According to r2SCAN+rVV10, C13H10FNO (P2_1, No. 4) has a quadrupole coupling size (N) of 3.52 MHz, a highest NQR line (N) of 2.86 MHz, a field gradient Vzz (F) of 27.1 ×10²¹ V/m² and a field gradient's asymmetry (F) of 0.17. According to r2SCAN, TiNbCP (P-6m2, No. 187) has a quadrupole coupling size (Nb) of 9.80 MHz, a highest NQR line (Nb) of 1.63 MHz, a field gradient Vzz (C) of 0.27 ×10²¹ V/m² and a field gradient's asymmetry (C) of 0.00.